DFT results

Task: estimate the DFT-PBEsol result for Ni$_{4}$PtFe$_{4}$Mn in P4mm, no. 99.
Answer: incompressibility 202 GPa

Q: What does EAM (force field) give for Pt2NiCu3 in I41/amd?
A: The incompressibility is 177 GPa.